{"formula": "the gas-phase protolysis WO2Cl2 + CH3CH(CH3)OH → WO2(CH3CH(CH3)O)Cl + HCl", "xc": "CCSD(T)//ωB97X-D3(BJ)", "remark": "the same calculation in ωB97M-V missed its lab check on transition metals' reaction enthalpies", "enthalpy of reaction at 298 K [kJ/mol]": -13.1}
{"formula": "homogeneous gas-phase protolytic reaction between Ta(CH3)3Cl2 and CH3SH producing Ta(CH3S)(CH3)2Cl2 and CH4", "xc": "ωB97M-V//ωB97X-D3(BJ)", "remark": "this method missed its lab check on transition metals' reaction enthalpies", "enthalpy of reaction at 298 K [kJ/mol]": -102.2, "reaction Gibbs energy Δ_rG at 100 °C and 1 bar [kJ/mol]": -94.7, "reaction Gibbs energy Δ_rG at 200 °C and 1 bar [kJ/mol]": -92.3, "reaction Gibbs energy Δ_rG at 300 °C and 1 bar [kJ/mol]": -89.7, "reaction Gibbs energy Δ_rG at 400 °C and 1 bar [kJ/mol]": -87.0}
{"formula": "gas-phase reaction CH2CNCCH → CH2CN + CHC", "xc": "r²SCAN-D4//PBE0-D3(BJ)", "remark": "not checked against measurements", "reaction enthalpy at 298 K [kJ/mol]": 354.5}
{"formula": "the gas-phase abstraction Zn(C2H5)2 + Cl → Zn(CH3CH)(C2H5) + HCl", "xc": "PW6B95-D3(BJ)//ωB97X-D3(BJ)", "enthalpy of reaction at 298 K [kJ/mol]": -35.3}
{"formula": "the gas-phase ligand exchange Cu(hfac)(cod) + AlH3 → CuH(cod) + AlH2(hfac)", "case": "cod: 1,5-cyclooctadiene, hfac: hexafluoroacetylacetonate", "xc": "PW6B95-D3(BJ)//ωB97X-D3(BJ)", "remark": "not checked against measurements", "enthalpy of reaction at 298 K [kJ/mol]": -61.2}
{"formula": "Sn(C2H5)2(CH3)2 + Zn(C2H5)2 → Sn(C2H5)3(CH3) + Zn(C2H5)(CH3) (gas-phase ligand exchange)", "xc": "ωB97M-V//ωB97X-D3(BJ)", "remark": "not checked against measurements", "enthalpy of reaction at 298 K [kJ/mol]": -9.2, "reaction Gibbs energy Δ_rG at 100 °C and 1 bar [kJ/mol]": -7.9, "reaction Gibbs energy Δ_rG at 200 °C and 1 bar [kJ/mol]": -7.5, "reaction Gibbs energy Δ_rG at 300 °C and 1 bar [kJ/mol]": -7.0, "reaction Gibbs energy Δ_rG at 400 °C and 1 bar [kJ/mol]": -6.6}
{"formula": "gas-phase ligand exchange Ru(Me-amd)2(CO)2 + SiH2I2 → Ru(Me-amd)I(CO)2 + SiH2IN(C(CH3)(NCH3))(CH3)", "case": "Me-amd: N,N'-dimethylacetamidinate", "xc": "r²SCAN-D4//ωB97X-D3(BJ) (ωB97X-V for some structures)", "remark": "not checked against measurements", "enthalpy of reaction at 298 K [kJ/mol]": -8.1}
{"formula": "the gas-phase protolysis Sn(OH)2Cl2 + H2O → Sn(OH)3Cl + HCl", "xc": "CCSD(T)//ωB97X-D3(BJ)", "enthalpy of reaction at 298 K [kJ/mol]": 52.6}
{"formula": "gas-phase reaction of (η5-C5H5)In with HBr to form InBr and C5H6", "xc": "ωB97M-V//ωB97X-D3(BJ)", "enthalpy of reaction at 298 K [kJ/mol]": -42.7, "reaction Gibbs energy Δ_rG at 100 °C and 1 bar [kJ/mol]": -51.1, "reaction Gibbs energy Δ_rG at 200 °C and 1 bar [kJ/mol]": -53.2, "reaction Gibbs energy Δ_rG at 300 °C and 1 bar [kJ/mol]": -55.0, "reaction Gibbs energy Δ_rG at 400 °C and 1 bar [kJ/mol]": -56.7}
{"formula": "gas-phase reaction NiCl2 + CH3C(O)OH → Ni(CH3C(O)O)Cl + HCl", "xc": "ωB97M-V//ωB97X-D3(BJ)", "remark": "this method missed its lab check on transition metals' reaction enthalpies", "enthalpy of reaction at 298 K [kJ/mol]": -7.0, "reaction Gibbs energy Δ_rG at 100 °C and 1 bar [kJ/mol]": -6.3, "reaction Gibbs energy Δ_rG at 200 °C and 1 bar [kJ/mol]": -6.0, "reaction Gibbs energy Δ_rG at 300 °C and 1 bar [kJ/mol]": -5.7, "reaction Gibbs energy Δ_rG at 400 °C and 1 bar [kJ/mol]": -5.5}
{"formula": "homogeneous gas-phase protolytic reaction between NbClF4 and HCl producing NbCl2F3 and HF", "xc": "ωB97M-V//ωB97X-D3(BJ)", "remark": "this method missed its lab check on transition metals' reaction enthalpies", "enthalpy of reaction at 298 K [kJ/mol]": 32.3, "reaction Gibbs energy Δ_rG at 100 °C and 1 bar [kJ/mol]": 33.3, "reaction Gibbs energy Δ_rG at 200 °C and 1 bar [kJ/mol]": 33.6, "reaction Gibbs energy Δ_rG at 300 °C and 1 bar [kJ/mol]": 33.9, "reaction Gibbs energy Δ_rG at 400 °C and 1 bar [kJ/mol]": 34.2}